DFT results

| Compound | Symmetry | Functional | Remark | Result |
|---|---|---|---|---|
| Cs2MnO2 | I4/mmm | HSE06 hybrid DFT | - | largest atom-resolved magnetic moment 3.46 μB; magnetization 0.00 T |
| CsTiCl3 | P63/mmc | r2SCAN meta-GGA | - | largest atom-resolved magnetic moment 1.38 μB; magnetization 0.00 T |
| tetragonal KRuWO6 | P4/nmm | r2SCAN meta-GGA | - | largest atom-resolved magnetic moment 1.19 μB; magnetization 0.00 T |
| rhombohedral Al3VO6 | R32 | GGA-PBE | - | largest atom-resolved magnetic moment 1.48 μB; magnetization 0.26 T; magnitude of the spin polarisation P at the Fermi energy 100 %; energy advantage of parallel spin alignment over the best alternative arrangement 0.0 meV per magnetic atom |
| LuCoSi | P4/nmm | r2SCAN meta-GGA | - | largest atom-resolved magnetic moment 0.06 μB; magnitude of the spin polarisation P at the Fermi energy 17 % |
| monoclinic Li2FeF4 | C2 | r2SCAN+U | the magnetic order is undecided | largest atom-resolved magnetic moment 3.45 μB; magnetization 0.62 T |
| orthorhombic Ni7O8 | Cmmm | r2SCAN+U | - | largest atom-resolved magnetic moment 1.65 μB; magnetization 0.00 T; energy advantage of parallel spin alignment over the best alternative arrangement -57 meV per magnetic atom |
| FeCr2Te4 | C2/m | GGA-PBE | - | largest atom-resolved magnetic moment 2.82 μB; magnetization 0.00 T; magnitude of the spin polarisation P at the Fermi energy 0.0 %; energy advantage of parallel spin alignment over the best alternative arrangement -17 meV per magnetic atom |
| monoclinic RbCuMn3S4 | P2/m | r2SCAN meta-GGA | - | largest atom-resolved magnetic moment 3.83 μB; magnetization 0.00 T; magnitude of the spin polarisation P at the Fermi energy 0.0 % |
| monoclinic Mn2V3O8 | C2/m | r2SCAN+U | - | largest atom-resolved magnetic moment 4.15 μB; magnetization 0.00 T; energy advantage of parallel spin alignment over the best alternative arrangement -3 meV per magnetic atom |
| monoclinic CuFeCl6 | P2/c | r2SCAN+rVV10 | - | largest atom-resolved magnetic moment 3.94 μB; magnetization 0.32 T |
| Ni2O(SO4) | I41/amd | r2SCAN+U | - | largest atom-resolved magnetic moment 1.69 μB; magnetization 0.00 T; energy advantage of parallel spin alignment over the best alternative arrangement -2 meV per magnetic atom |